r2SCAN shifted to the HSE06 gap+SOC predicts that monoclinic K2Ge3Te5 (C2/m) has a long-wavelength refractive index of 4.06, an ε_inf of 16.5, a real refractive index (589 nm) of 3.02, a long-wavelength birefringence of 2.233, a Δn at 589 nm of 0.764 and a photon energy hν at the 1 per micron onset of direct absorption of 0.39 eV.